r²SCAN+rVV10 predicts that polar orthorhombic (Pca21) Hf$_{0.5}$Zr$_{0.5}$O$_{2}$ with Ce on 12.5% of the cation sites ((111) film, 0% biaxial strain, Hf$_{14}$Zr$_{14}$Ce$_{4}$O$_{64}$ SQS cell, homogeneous polarization switching with polar and spacer layers interchanged) has a mean travel of the anions relative to the cations of 0.532 Å and an effective charge of an anion over its travel of -1.94 e.